{"formula": "Nb2CoIr3", "sg": "R-3m", "xc": "SevenNet-0 (machine-learned potential)", "C44 [GPa]": 52.94, "Voigt-Reuss-Hill Poisson ratio ν_VRH": 0.398, "longitudinal acoustic velocity (polycrystalline average) [km/s]": 4.747, "shear sound speed (polycrystalline) [km/s]": 1.952, "elastic-constant Debye temperature TD [K]": 266.1}
{"formula": "ScZrRuCo", "sg": "F-43m", "xc": "GGA-PBEsol", "electronic density of states near the Fermi level (within about 0.2 eV) [states/eV per atom]": 0.504, "average Fermi velocity [10⁵ m/s]": 3.524}